Simulation summary

Calculations on a Ge dopant on an Al site (Ge_Al) in B2 NiAl with GGA-PBEsol (remark: not checked against measurements) yield an isotropic principal value of the elastic dipole (positive if it expands the crystal) of 0.6 eV.

Calculations on rhombohedral ZnInGaO4 (space group R3m) (ordered model, (1 Ga + 3 In)-coordinated O site) with HSE yield a distance from O to Ga (the nearest Ga) of 1.96 Å, a stretching force constant between O and Ga (the nearest Ga) of 4.9 eV/Å², a distance from O to In (the 3 nearest In) of 2.19 Å and a stretching force constant between O and In (the 3 nearest In) of 4.0 eV/Å².

Calculations on the O interstitial at an extrinsic (111) SF in cubic Si (space group Fd-3m) (charge 0) with r2SCAN (VASP) yield a Bader charge of O (on the lowest site in or beside the fault) of -1.7 e, a shortest O-Si distance (on the lowest site in or beside the fault) of 1.608 Å, a shortest O-Si distance (far from the fault) of 1.608 Å and a relaxation volume (far from the fault) of 12.5 Å³.

With scalar-relativistic r2SCAN, we obtain for an isolated pair of neutral F and Cr atoms (lowest electronic state found, spin-unrestricted) an expectation value of S² (1.5 Å apart) of 8.76.

With HSE, we obtain for a near-interface Si2O≡Si• center with added H in Al2O3/Si(001) (0.6 Å into the Si from interface 2, the lower (001) face of Si against Al2O3) (remark: one site in one model; shallow levels aren't counted; a lower structure may be missing) a stable charge across the gap of Si of 0.00 e.

Calculations on the reaction BuSH → SBu* + H* (by S-H scission; BuSH = butanethiol) on bare Rh(111) slab (0.99 nm² cell) with r2SCAN+rVV10 (remark: r2SCAN+rVV10's magnetism here may be an artefact) yield a Bader charge of the reacting Rh atom at the transition state of -0.05 e, a Bader charge of the reacting S atom at the transition state of -0.01 e and a Bader charge of the reacting H atom at the transition state of 0.02 e.

With HSE, we obtain for a Ni interstitial (Ni_i) in GaN (charge +2, spin 1, about C3v symmetry, nucleus: Ga with 4 N at 1.91 to 2.01 Å and 1 Ni at 2.63 Å, 2.63 Å from the atom with the most spin, mean of 3 alike) (remark: the isotropic part lacks core polarization) an isotropic ⁶⁹Ga hyperfine coupling a of -4.98 MHz and an axial ⁶⁹Ga hyperfine coupling b (A∥ = a + 2b) of 0.82 MHz.

Calculations on HCl adsorbed on bare 4H-SiC(11-20) (coverage 0.93 per nm², intact) with RPBE-D3//r2SCAN+rVV10 (remark: the same calculation in r2SCAN+rVV10 missed its lab check; at best metastable, as a reacted form is lower in r2SCAN+rVV10) yield an adsorption energy (negative if bound) of -0.40 eV.